Computed values

When the product complex of the gas-phase abstraction Al(CH3)2Cl + O → Al(CH2)(CH3)Cl + OH (triplet) is calculated with r2SCAN-D4//ωB97X-D3(BJ) (remark: not checked against measurements), the enthalpy at 298 K relative to the separated reactants is -264.3 kJ/mol. When ZrO2, tetragonal, S.G. P42/nmc, cation sites 3.12% Ba and 3.12% Mo (no applied stress, one SQS realization with cell contents Zr30BaMoO64) is calculated with HSE06 hybrid DFT (remark: the same calculation in r2SCAN+rVV10 missed its lab check), the mean static permittivity (at fixed strain) is 45.6, the lowest principal static permittivity (at fixed strain) is 20.9, the middle principal static permittivity (at fixed strain) is 55.1 and the highest principal static permittivity (at fixed strain) is 60.8. We ran r2SCAN+rVV10 on the band of the Mo-Cl stretch of Cl bonded to Mo (one mode per cell) at the reacting site before the step O-MoCl3(OH)* + H2O → O-MoCl2(OH)2* + HCl (earlier: MoCl5 binds at O-H and loses Cl as HCl, then H2O replaces the grafted group's Cl with OH, releasing HCl) on hydroxylated (101) face of α-cristobalite SiO2 with 4.9 OH nm⁻² present as single silanols (in-plane cell area of 1.6 nm²) and found that its mean length of the stretching bonds is 2.264 Å and its Cartesian force constant between the bond's two atoms (along the bond) is 14.1 eV/Å². We ran harmonic transition-state theory on rev-vdW-DF2 on IrCl3(a) → IrCl2(a) + Cl(a) on the Ir(111) surface with a preadsorbed boron density of 21.3 atoms/nm² (in-plane cell area 1.03 nm²) (remark: this method missed its lab check on clean surfaces' barriers; the barrier may be too high, as the path starts above the reactants' lowest state; the saddle has no imaginary mode on a rigid slab; the surface itself rearranges; the search may have missed a lower arrangement of the layer; may be too fast, as any rise to the separated fragments isn't counted) and found that its log10 of the reaction probability per collision from the gas (300 °C) is 0.0. We ran rev-vdW-DF2 on r2SCAN+rVV10 geometries on one He atom on free-standing monolayer h-BN with a divacancy (remark: r2SCAN+rVV10 missed its lab check on the few such cases measured) and found that its adsorption energy (in its physisorption well, negative if bound) is -0.020 eV. We ran DD-r2SCAN on a nearest-neighbor La_Ca–V_F pair in cubic CaF2 (lowest formation energy configuration for each q) (remark: not checked against measurements) and found that its lowest principal value of the elastic dipole (positive if it expands the crystal) (charge 0) is 7.8 eV, its middle principal value of the elastic dipole (positive if it expands the crystal) (charge 0) is 7.8 eV and its highest principal value of the elastic dipole (positive if it expands the crystal) (charge 0) is 8.7 eV. We ran optB88-vdW//rev-vdW-DF2 on the elementary step SiHF* + * → SiF* + H* on Pt(111) (remark: the same calculation in rev-vdW-DF2 missed its lab check; the saddle is mainly another motion than the bond's breaking) and found that its activation barrier from the adsorbed reactant is 0.10 eV. When the reaction Sc(MeCp)3(g) + SiH3CH3(g) → ScSi(s) + 3 cyclo[C(CH2)CHCHCHCH](g) + 5/2 H2(g) + CH4(g) is calculated with RPBE//rev-vdW-DF2 (remark: this method missed its lab check, putting depositions too far uphill), the electronic reaction energy is 4.14 eV, the reaction free energy with each gas at 1 bar (200 °C) is 0.78 eV, the reaction free energy with each gas at 1 bar (300 °C) is 0.18 eV and the reaction free energy with each gas at 1 bar (400 °C) is -0.42 eV. When a C atom (in a molecule with no bond to the surface; bonded to 3 H and Si; one of 2 alike) of intact adsorbed SiMe2(NMe2)2 on Ru(0001) surface with a monolayer of hydrogen adsorbed at fcc hollow sites (at a coverage of 0.99/nm²) is calculated with r2SCAN ΔSCF on r2SCAN+rVV10 geometries (remark: not checked against measurements; at best metastable, as a reacted form is lower), the initial-state part of the C 1s shift (relative to C bonded to 3 H and Si in gaseous SiMe2(NMe2)2, after adding the adsorbate-free surface's work function) is 0.92 eV. We ran r2SCAN with half a core hole on an O atom (neighbours Zn at 1.93 Å (which has 4 O), Zn at 2.01 Å (4 O), Zn at 2.03 Å (4 O), Zn at 2.27 Å (4 O)) in amorphous gallium zinc oxide with an atomic Ga:Zn ratio of 1:2 (defect-free quenched configuration #1, spectral broadening 1 eV, measured ZnO peak used as the energy calibration standard) (remark: such values missed their lab check; a learned potential made the glass) and found that its onset of the O K-edge absorption (where the cross-section reaches 0.25 Mb) is 531.50 eV, its centroid of the O K-edge absorption (over 528 to 548 eV) is 538.31 eV, its peak energy of the O K-edge absorption (1st of 2 peaks) is 534.3 eV and its peak energy of the O K-edge absorption (2nd of 2 peaks) is 537.2 eV. When an F atom (in C5HF6O2; bonded to C, and to Hf of the surface) of reacted hexafluoroacetylacetone (enol) (split into C5HF6O2 (on Hf and O) and H (on O)) on clean m-HfO2(001) (at a coverage of 0.95/nm²) is calculated with r2SCAN on r2SCAN+rVV10 geometries (remark: the surface is metastable, as it has a lower form; other products may be lower), the Bader charge of F (ground state) is -0.68 e, the Bader charge of F (with the core hole, counting its charge) is 0.02 e and the adsorbate's gain of Bader electrons with the core hole (which overstates the charge transfer) is 0.14. When a short-circuited metal-insulator-metal stack (metal: Pt(111), insulator: wurtzite Al0.67Sc0.33N(0001)) (8 cation planes thick, ordered alloy with zigzag chains of the rarer cation, fcc Pt strained to fit the film, abrupt single-domain model, with Sc in place of all the outermost cations at its top interface) is calculated with LDA on r2SCAN+rVV10 geometries (remark: not checked against measurements; a band edge may be pinned at the Fermi level), the difference between the polarities in the two interfaces' mean electron barrier (polarized up minus down) is 0.28 eV.